Computed values

Task: estimate the PET-OMat-S (machine-learned potential) result for NbIrSi in F-43m.
Answer: Poisson's ratio (Hill average) 0.304, longitudinal speed of sound in a polycrystal 5.769 km/s, transverse speed of sound in a polycrystal 3.063 km/s and elastic Debye temperature 391.9 K

Q: What does PET-OMat-S (machine-learned potential) give for LaMn2 in Fd-3m (remark: not the ground state)?
A: The Poisson's ratio (Hill average) is 0.178, the longitudinal speed of sound in a polycrystal is 3.383 km/s, the transverse speed of sound in a polycrystal is 2.118 km/s and the elastic Debye temperature is 266.9 K.